First-principles data

Compound & Space group & System & Method & Remark & Substitution energy E_sub [eV] \\
\hline
Ga2SeTe2 & Cc & As substituting for Se, 1 in 6 & HSE06 hybrid DFT & doubtful: it includes the strain energy of another functional's geometry & 1.54 \\
rhombohedral Zr3Pd4 & R-3 & In_Pd center (site 2 of 3), 1 in 16 & r2SCAN+rVV10 & - & 0.82 \\
hexagonal Hf5Ge3 & P6_3/mcm & Co_Ge center, 1 in 12 & r2SCAN meta-GGA & doubtful & 1.84 \\
monoclinic Y3Cu7Zn2 & C2/m & Ta_Y center (16-fold site), 1 in 9 & r2SCAN+SOC & doubtful: it includes the strain energy of another functional's geometry & 1.75 \\
monoclinic FeIr4Co3 & C2/m & Ru_Ir center, 1 in 16 & optPBE-vdW & doubtful: it includes the strain energy of another functional's geometry & 0.27 \\
monoclinic Ag2GeSTe2 & Cm & Mg_Ag center, 1 in 12 & r2SCAN+D3(BJ)-ATM & doubtful: it includes the strain energy of another functional's geometry & -1.75 \\
tetragonal Sc4Ge2Sb & I-42d & As_Sb center, 1 in 4 & PET-OMat-S (machine-learned potential) & - & -0.76 \\
rhombohedral SrBi2Al2O7 & R32 & Pb_Bi center, 1 in 8 & DFT-LDA & doubtful: it includes the strain energy of another functional's geometry & 1.69 \\
chalcopyrite cadmium germanium diarsenide & - & Ca_Cd center, 1 in 10 & r2SCAN meta-GGA & - & -1.23 \\
fcc gold & - & Rh_Au center, 1 in 27 & HSE06 hybrid DFT & doubtful & 0.34 \\
1T-niobium disulphide & P-3m1 & O_S center, 1 in 18 & rVV10 & - & -1.91 \\
Sn6GeSi9 & Cm & B substituting for Si (site 8 of 9), 1 in 27 & DFT (PBEsol) & - & 1.11 \\
hexagonal Zr5Ge3N & P6_3/mcm & C_N center, 1 in 4 & optB88-vdW & doubtful: it includes the strain energy of another functional's geometry & 2.01 \\
orthorhombic LiLaGe2 & Pnma & Si_Ge center (4-fold site), 1 in 16 & r2SCAN meta-GGA & - & 0.25 \\
cubic palladium diselenide & - & Mg_Pd center, 1 in 8 & DFT (PBEsol) & - & -1.14 \\
hexagonal MoCo6Al & P-6m2 & Ni_Co center (site 2 of 2), 1 in 18 & SOGGA & doubtful: it includes the strain energy of another functional's geometry & -0.19 \\
monoclinic Hf3TiO8 & Pm & La_Hf center (site 3 of 3), 1 in 12 & DFT (PBEsol) & doubtful: two programs disagree under PBEsol & 3.33 \\
cubic double perovskite Cs2KInCl6 & - & Pb_In center, 1 in 4 & DFT (PBEsol) & - & 1.81 \\
BiNiF6 & R-3 & Mn substituting for Ni, 1 in 4 & r2SCAN+rVV10 & - & -4.30 \\
IrGe4 & P3121 & Lu substituting for Ir, 1 in 6 & HSE06 hybrid DFT & - & 2.59 \\
B11 TiAu & P4/nmm & Ag_Au center, 1 in 16 & r2SCAN+SOC & doubtful: it includes the strain energy of another functional's geometry & 0.85 \\
monoclinic Ta6Nb2CN3 & P2/m & W_Nb center, 1 in 4 & r2SCAN meta-GGA & - & 1.33 \\
TiAu3Zn2 & P4/mmm & Mg substituting for Zn, 1 in 8 & PET-OMat-S (machine-learned potential) & - & -0.72 \\
NbPt3 & P21/m & Ag substituting for Nb (site 2 of 2), 1 in 8 & HSE06 hybrid DFT & - & 3.28 \\